DFT results

formula  case  functional  remark  result
amorphous InGaZnO4 with a low mass density of 5.53 g cm⁻³  Ga atom (bonded to 4 O; 3.40 Å from the defect) at interstitial H (charge -1; as H on metal; nearest metals In at 1.8 Å, In at 2.0 Å, In at 3.3 Å, Zn at 3.4 Å and Ga at 3.4 Å)  LAK on r2SCAN geometries  such values missed their lab check; a learned potential made the glass; usually not the lowest form at this charge  quadrupole coupling C_Q of ⁷¹Ga -23.6 MHz
In-Ga-O in the amorphous phase (In:Ga at. ratio 1:2)  Ga atom (bonded to 4 O; to 5 O without the defect; 2.80 Å from the defect) at interstitial H (charge +1; as a hydroxyl; nearest metals Ga at 2.4 Å, In at 2.5 Å, Ga at 2.6 Å, In at 2.7 Å and Ga at 2.8 Å)  r2SCAN meta-GGA  such values missed their lab check; a learned potential made the glass; the sign means little, as η is near 1  quadrupole coupling C_Q of ⁷¹Ga -19.8 MHz; field-gradient asymmetry η 0.91